Calculated properties

- GaAlAs2 (P-4m2) with Zn on 6.25% of the Al sites (6.8×10²⁰ cm⁻³), ordered alloy, periodic array of neutral dopants, at the undoped r2SCAN lattice, no spin-orbit coupling: TASK on r2SCAN geometries (remark: the same calculation in HSE06 missed its lab check) hole effective mass from the plasma frequency 0.486 m_e, plasma energy Ep without background dielectric screening 1.39 eV
- P42/nmc HfO2 with Se replacing 3.12% of the anions, stress-free, Hf32O62Se2 cell: r2SCAN+rVV10 (remark: the tetragonal cell is distorted, and is tetragonal only on average) CN_eff(Hf) 6.2, average bond length lav of Hf 2.127 angstrom, CN_eff(O) 3.2, average bond length lav of O 2.128 angstrom, CN_eff(Se) 3.9, average bond length lav of Se 2.631 angstrom
- amorphous In-Ga-Zn oxide (In:Ga:Zn = 1:2:1), O atom (bonded to 2 In, 1 Ga and 1 Zn; 3.59 Å from the defect) at interstitial H (charge +1; as a hydroxyl; nearest metals Zn at 2.4 Å, Ga at 2.5 Å, In at 2.7 Å, Zn at 2.8 Å and Zn at 2.9 Å): r2SCAN (remark: such values missed their lab check; a learned potential made the glass) ¹⁷O C_Q -3.51 MHz, quadrupole asymmetry parameter η 0.43
- alpha-quartz SiO2 (P3221), C on O's site next to interstitial K, net spin 1 μB at charge +2 and 2 μB at charge +1, in a metastable form at charge +1: HISS (remark: it has rearranged away from the named sites; a lower electronic state was found; the carrier changes its orbital on the way; one vibration describes it poorly; such barriers missed their lab check, and real ones can be far lower) classical hole capture barrier at charge +1 from the configuration coordinate diagram 0.02 eV
- clean Mo(110) surface, band of the C-H stretch of CH bonded to two C and Co (the lower in wavenumber of 2 such; 2 modes per cell) at the reacting site after the step CoCp(CO)2 → Co(C5H5)(CO)* + CO*, 1.1 nm² cell: rev-vdW-DF2 (remark: such values missed their lab check in r2SCAN+rVV10; the product may have lower forms) intensity-weighted average harmonic wavenumber 3079 1/cm
- reaction Al(CH3CH(CH2)CH3)3* → Al(CH3CH(CH2)CH3)2* + CH3CH(CH2)CH3* on Al-terminated RuAl(100) precovered with 1.9 tmm per nm², 1.61 nm² cell, tmm: trimethylenemethane: rev-vdW-DF2 (remark: this method missed its lab check on clean surfaces' barriers; any barrier to entering the layer is left out) Ea,app (from the gas-phase reactant) -0.13 eV
- CuAu-I ordered InGaAs2 (P-4m2), Pt on Ga's site, an ordered alloy, in its lowest form at each charge: HSE06 (remark: not checked against measurements) P_min (q = 0), lowest principal value of the elastic dipole tensor Pij (P > 0 for expansion) -6.4 eV, intermediate principal elastic dipole component, charge 0 (sign convention: positive = expansive) -2.2 eV, largest principal value of the elastic dipole tensor in charge state 0 (positive for lattice expansion) 4.3 eV
- bilayer of GaSe-type Ga2SeTe (Se-Ga-Ga-Te from the bottom) on SnSe2 in AbC AbbA stacking, sites lettered from the bottom, anions in capitals, strained to a common lattice: HSE06 on r2SCAN+rVV10 geometries (remark: not checked against measurements) VBM at Γ relative to the vacuum level above -5.369 eV, wavefunction weight on layer 1 from the bottom at the valence band edge Ev 0.00 %, wavefunction weight on layer 2 from the bottom at the valence band edge Ev 100 %, E_CBM at M w.r.t. the vacuum above the top surface -4.757 eV, layer 1 character of the conduction-band minimum (bottom layer = 1) 96 %, layer 2 character of the conduction-band minimum (bottom layer = 1) 4 %